First-principles data

orthorhombic zinc monoarsenide, (001) facet, 11.5-Å-thick slab | PBE | calculated lowest direct bandgap: 0.691 eV
BaCdAlSi2 [P3m1] | PBE | unit cell dimension a: 4.371 Å | lattice parameter c: 7.861 Å
Bi2CdS4 [I-42d, tetragonal] | PBE+D3(BJ) (remark: doubtful: it includes the strain energy of another functional's geometry) | formation energy: -0.5 eV per atom
titanium monosilicide, (001)-oriented film, thickness ≈ 10 Å, Al substituted for the outermost Si | LDA | magnetization M: 0.1 μB/atom
Cu3Zn2 [Immm, orthorhombic] | PBEsol (remark: doubtful: it includes the strain energy of another functional's geometry) | formation energy: -0.1 eV per atom
MgHg2Te3 [I-4m2, tetragonal] | MACE-MPA-0 (machine-learned potential) | formation energy: -0.4 eV per atom
Sc9Al2InN12 [C2/m, monoclinic] | PET-OMat-S+D3(BJ) (machine-learned potential) | Hill-averaged shear modulus G_H: 148.3 GPa | Hill Young's modulus E_H: 358.9 GPa | largest normal-mode wavenumber at the simulation cell's Brillouin-zone center: 696.1 cm^-1 | mixing energy relative to Sc3InN4 and Sc3AlN4 in the R-3m structure: 10.82 meV per atom
HfTeS, two-dimensional (2D) nanosheet | HSE06 (remark: doubtful: the step to a band edge, which was taken from another method's bands, may not hold here) | WF: 4.9 eV
Pd3PtGeSi3 [Pm] | PET-OMat-S (machine-learned potential) | formation energy: -0.5 eV per atom
CaCuF4 [I4/mcm, tetragonal], neutral calcium vacancy, 24-atom simulation cell | PBE | calculated max. energy gap near E_F: 4.194 eV
Sb4S3Te3 [Cm, monoclinic] | r2SCAN+D3(BJ)-ATM | electron effective mass m*: 0.23 mₑ
TaSi2C3 [P3m1] | rev-vdW-DF2 | density of states N(E) averaged over approximately E_F ± 0.4 eV: 0.204 states/eV per atom
In3PAsSb [Imm2, orthorhombic] | PBEsol | calculated occupied-unoccupied gap: 0.000 eV
Zn4Sn3GeO12 [Cm, monoclinic] | PBE | theoretical density: 4.433 g/cc | average nearest-neighbor distance ⟨d_NN⟩: 1.919 Å | unit cell dimension a: 14.89 Å | unit-cell edge length b: 5.953 Å | lattice parameter c: 10.34 Å | conventional unit cell angle β: 133.9 degrees
Li2PbMgP2O8 [P-3, trigonal], oxygen-site nitrogen (2-fold site), N doping level: 4.17% | PBE | unit cell dimension a: 5.053 Å | lattice parameter c: 7.096 Å | mean dopant–nearest-neighbour distance: 1.662 Å | relative variation of the volume per atom: 0.979 %
Ga2Al3P2As3 [Cm] | PET-OMat-S (machine-learned potential) | elastic Debye temperature θ_D: 392.0 K
GeSi3 [P-6m2, hexagonal], silicon-site boron (site 1 of 3), substitution level 1/24 | r2SCAN+rVV10 (remark: doubtful: it includes the strain energy of another functional's geometry) | substitution energy: 0.9 eV
Na2VBiO6 [R3, rhombohedral] | PET-MAD-S 1.6 (machine-learned potential) | Hill-averaged shear modulus G_H: 36.83 GPa | Hill Young's modulus E_H: 95.43 GPa | C11: 184.0 GPa | C12: 92.09 GPa | C13: 30.66 GPa | C33: 93.11 GPa
CdZnSeTe [R3m], Ga substituting for Cd, 1 in 7 | revPBE (remark: doubtful) | cell spin magnetic moment: 0.333 μ_B | maximum local spin moment: 0.076 μ_B
B2 PdCu, copper-site silver, substitution level 1/16 | PBEsol | substitution energy: 0.5 eV
CuCd2ScS4 [I-42m, tetragonal] | PET-OMat-S+D3(BJ) (machine-learned potential) | K_0: 68 GPa
NiRu [R-3m], (11-20) surface, 7.9 Å film | PBE | WF: 4.5 eV
MoNbSe4 [P-6m2, hexagonal], molybdenum-site tungsten, substitution level 1/4 | optB88-vdW | density of states N(E) averaged over approximately E_F ± 0.4 eV: 0.402 states/eV per atom
Sn4As3 [R-3m, rhombohedral], (10-11) facet, 7.0-Å-thick slab | PBEsol | γ_surf: 0.6 J m⁻²
Sn4As3P [Pm-3m, cubic] | revPBE | density of states N(E) averaged over approximately E_F ± 0.4 eV: 0.349 states/eV per atom
hcp elemental ruthenium, (0001) facet, 4.3-Å-thick slab | LDA | γ_surf: 3.1 J m⁻²
In2Al2GaAs5 [C2, monoclinic] | PBEsol | calculated energy band gap: 0.7 eV
HfTiN [Cmmm] | PET-OMat-S (machine-learned potential) | formation energy: -1.3 eV per atom
fcc nickel, neutral lattice vacancy, 27-atom simulation cell | PBE | density of states N(E) averaged over approximately E_F ± 0.4 eV: 1.550 states/eV per atom | spin polarization around the Fermi energy: -68.74 % | cell spin magnetic moment: 16.96 μ_B | maximum local spin moment: 0.692 μ_B
Sn2Pt2S4Te3Se, two-dimensional (2D) nanosheet | rev-vdW-DF2 (remark: doubtful) | EA: 4.8 eV
LaB2O4Br [P-1, triclinic] | AM05 | formation energy: -2.7 eV per atom
Si2CGe [P3m1, trigonal], neutral carbon-on-germanium antisite defect (site 1 of 2), 32-atom supercell, referenced to the pure elements | LDA (remark: doubtful: it includes the strain energy of another functional's geometry) | ΔE_f: -0.8 eV